Computed values

compound; space group; functional; remark; result
ordered Si0.5Ge2.5P4; Pm; r²SCAN; doubtful: it includes the strain energy of another functional's geometry; E_f 0.21 eV/atom
ordered In0.5Ga0.5P; Cm; HSE; doubtful: it includes the strain energy of another functional's geometry; relative energy E_rel (reference: P3m1 ordering) -8.919 meV/atom